DFT results

At the HISS level, triclinic LuGaB2O5N (space group P1, no. 1) (pair in the far arrangement) shows a calculated widest gap near the Fermi level of 4.139 eV, a calculated gap between filled and empty levels of 4.139 eV, a net spin moment of the cell of 2 μB and a largest spin moment on one atom of 0.522 μB. At the DFT (LDA) level, tetragonal MgY2CrB (space group P4/mmm, no. 123) shows a net moment of 0.43 μB/atom. At the DFT-r2SCAN level, the (010) monoclinic RbCl2F surface (space group Cm, no. 8) (t_film = 9.2 Å) shows a mean distance to the nearest neighbour of 2.224 Å, a distance between the film's outermost nuclei of 7.701 Å and a shortest distance between two atoms of 2.007 Å. According to DFT-r2SCAN, the (110) cubic Tl2GeF6 surface (space group Fm-3m, no. 225) (t_film = 9.0 Å) has an electron affinity of 2.84 eV. According to DFT-r2SCAN, the (110) tetragonal ZrAu surface (space group P4/mmm, no. 123) (t_film = 10.7 Å) has a density of states within about 0.2 eV of the Fermi level of 1.166 states/eV per atom. According to SOGGA, the (10-10) hexagonal CoAl6Ge2 surface (space group P-62m, no. 189) (t_film = 11.5 Å) has a work function of 3.96 eV. According to DFT (LDA), S-site P (next to 3 Ti) in trigonal TiMoS2Se2 (space group P3m1, no. 156) (1 out of 8) has a substitution energy of 2.27 eV. According to HISS, the (100) tetragonal IrB surface (space group P4/nmm, no. 129) (t_film = 17.1 Å) has a calculated band gap of 0.00 eV.